DFT results

Crystal  System  Theory  Remark  Result
amorphous Al2O3 film surface with an areal OH density of 7.2/nm²  trimethylaluminium adsorbed on a full inhibitor layer of aniline (bound by aniline + OH* → C6H6N* + H2O; 4.5 per nm²), less one molecule per cell,, 1.11 nm² cell  transition-state theory on rev-vdW-DF2//r²SCAN+rVV10  not checked against measurements; one patch of a glass that a learned potential made; the slab has a lower form; with estimated vibrations  Arrhenius activation energy of molecular desorption (250 °C) 0.73 eV; log10 of the rate constant of molecular desorption in s⁻¹ (150 °C) 7.1; log10 of the rate constant of molecular desorption in s⁻¹ (250 °C) 8.8; log10 of the rate constant of molecular desorption in s⁻¹ (350 °C) 9.9
amorphous SiO2 film surface with an areal OH density of 4.1/nm²  bis(2,4-dimethylpentadienyl)ruthenium adsorbed on a full inhibitor layer of bis(dimethylamino)dimethylsilane (bound by SiMe2(NMe2)2 + H* → SiC4H12N* + C2H7N; 2.1 per nm²), 1.45 nm² cell  transition-state theory on rev-vdW-DF2//r²SCAN+rVV10  not checked against measurements; one patch of a glass that a learned potential made; the slab has a lower form; with estimated vibrations  Arrhenius activation energy of molecular desorption (250 °C) 0.71 eV; log10 of the rate constant of molecular desorption in s⁻¹ (150 °C) 10.5; log10 of the rate constant of molecular desorption in s⁻¹ (250 °C) 12.1
amorphous Si3N4 film surface with NH2 and NH site densities of 4.3 and 4.3 nm⁻², respectively  phenol adsorbed, 1.16 nm² cell  transition-state theory on HSE06-D3(BJ)//r²SCAN+rVV10  not checked against measurements; one patch of a glass that a learned potential made; the slab has a lower form  Arrhenius activation energy of molecular desorption (250 °C) 1.09 eV; log10 of the rate constant of molecular desorption in s⁻¹ (150 °C) 4.8; log10 of the rate constant of molecular desorption in s⁻¹ (250 °C) 7.3; log10 of the rate constant of molecular desorption in s⁻¹ (350 °C) 8.9; log10 of the rate constant of molecular desorption in s⁻¹ (450 °C) 10.1
amorphous HfO2 film surface with an areal OH density of 6.7/nm²  bis(cyclopentadienyl)dimethylhafnium adsorbed on a full inhibitor layer of acetic acid (bound by AcOH + OH* → C2H3O2* + H2O; 6.7 per nm²), less one molecule per cell,, 1.19 nm² cell  transition-state theory on HSE06-D3(BJ)//r²SCAN+rVV10  not checked against measurements; one patch of a glass that a learned potential made; with estimated vibrations  Arrhenius activation energy of molecular desorption (250 °C) 0.66 eV; log10 of the rate constant of molecular desorption in s⁻¹ (150 °C) 9.9; log10 of the rate constant of molecular desorption in s⁻¹ (250 °C) 11.5; log10 of the rate constant of molecular desorption in s⁻¹ (350 °C) 12.5